DFT results

When TiW (P4/nmm) is calculated with PBEsol, the elastic constant C13 is 136.4 GPa, the elastic constant C33 is 238.1 GPa, the elastic constant C44 is 58.27 GPa, the Poisson's ratio (Hill average) is 0.341, the longitudinal speed of sound in a polycrystal is 4.768 km/s and the transverse speed of sound in a polycrystal is 2.340 km/s. We ran HSE06 on CaSiN2 (calcium silicon nitride) (I-42d) and found that its calculated smallest direct gap is 5.552 eV. Experimentally, CaSiN2 (orthorhombic, Pbca) has an optical gap of 4.16 eV (powder, diffuse reflection spectrum).